{"compound": "InAl4P5", "space_group": "R3m", "method": "MS0", "hole effective mass m_h* harmonically averaged over directions [m_e]": 0.398}
{"compound": "Ta3ZrO6", "space_group": "R-3", "method": "GGA-PBEsol", "hole effective mass m_h* harmonically averaged over directions [m_e]": 2.324, "G_VRH [GPa]": 64.70, "isotropic Young's modulus in the Voigt–Reuss–Hill (VRH) scheme [GPa]": 169.2, "C11 [GPa]": 227.2, "C12 [GPa]": 107.8, "C13 [GPa]": 103.5}
{"compound": "potassium metagallate (KGaO2)", "space_group": "P63/mmc", "method": "GGA-PBEsol", "remark": "doubtful", "hole effective mass m_h* harmonically averaged over directions [m_e]": 1.525}
{"compound": "Sn4PN7", "space_group": "R3", "method": "HLE17", "remark": "doubtful", "hole effective mass m_h* harmonically averaged over directions [m_e]": 0.622}
{"compound": "AgAuCs4As2", "space_group": "C2/m", "method": "r²SCAN", "hole effective mass m_h* harmonically averaged over directions [m_e]": 1.147}
{"compound": "K2PdS2", "space_group": "Cmc21", "method": "BLYP", "remark": "doubtful", "hole effective mass m_h* harmonically averaged over directions [m_e]": 1.634}
{"compound": "Al2SSe2", "space_group": "Cm", "method": "DFT-LDA", "hole effective mass m_h* harmonically averaged over directions [m_e]": 0.833}
{"compound": "Al2InP2Sb", "space_group": "Cm", "method": "AM05", "remark": "doubtful", "hole effective mass m_h* harmonically averaged over directions [m_e]": 0.209}
{"compound": "Li2AcBSe2S2", "space_group": "Fmm2", "method": "r²SCAN", "hole effective mass m_h* harmonically averaged over directions [m_e]": 0.737, "highest Gamma-point phonon wavenumber of the calculated cell [cm-1]": 637.8, "enthalpy of mixing ΔH_mix from the I-42m end members Li2AcBS4 and Li2AcBSe4 [meV per atom]": 1.619}
{"compound": "Sc2La4O9", "space_group": "P-3m1", "method": "r2SCAN+D3(BJ)-ATM", "hole effective mass m_h* harmonically averaged over directions [m_e]": 1.763}
{"compound": "PbSr2S3", "space_group": "P-3m1", "method": "r2SCAN+SOC", "hole effective mass m_h* harmonically averaged over directions [m_e]": 0.490}
{"compound": "Zn2Si2SbAs3", "space_group": "C2", "method": "r²SCAN", "hole effective mass m_h* harmonically averaged over directions [m_e]": 0.163, "highest Gamma-point phonon wavenumber of the calculated cell [cm-1]": 382.6, "enthalpy of mixing ΔH_mix from the I-42d end members ZnSiAs2 and ZnSiSb2 [meV per atom]": 20.86}